Simulation summary

1. TiRhSi, (100) film, about 12 Å thick, with Hf for the outermost Ti: GGA-PBEsol DOS near E_F (about ±0.2 eV) 0.699 states/eV per atom
2. BaRh2Zn in R3m, (11-20) surface, 10.9 Å film: r2SCAN+SOC DOS near E_F (about ±0.2 eV) 1.040 states/eV per atom
3. Rh in Fm-3m, (001) surface, 5.7 Å film: optB88-vdW DOS near E_F (about ±0.2 eV) 1.534 states/eV per atom
4. Mg6 Sr2 Zn3 (10-10) surface in P-62m, No. 189, 14.7 Å film: r²SCAN (remark: doubtful) DOS near E_F (about ±0.2 eV) 0.588 states/eV per atom
5. As2 In5 N2 P1 in R3m, No. 160: GGA-PBEsol DOS near E_F (about ±0.2 eV) 0.087 states/eV per atom
6. Bi1 Sc5 (100) surface in Cmmm, No. 65, 6.7 Å film: LDA DOS near E_F (about ±0.2 eV) 1.948 states/eV per atom
7. full-Heusler TiRu2Ge (110) surface, 6.4 Å film: r2SCAN+SOC (remark: doubtful) DOS near E_F (about ±0.2 eV) 0.686 states/eV per atom
8. Au1 Cu5 Pt6 (010) surface in Immm, No. 71, 10.9 Å film: GAM DOS near E_F (about ±0.2 eV) 0.862 states/eV per atom